First-principles data

Cu2MgSe4Sn in Pmn21 was studied in DFT (r2SCAN), where its volume equals 24.0 Å^3/atom.